DFT results

With r2SCAN, we obtain for orthorhombic Cr$_{14}$Ni$_{3}$Al$_{4}$B$_{14}$ (Cmmm) an E$_{f}$ of -0.46 eV/atom.
With r²SCAN+rVV10, we obtain for tetragonal Bi$_{3}$NbO$_{5}$ (I4mm) an E$_{f}$ of -1.62 eV/atom.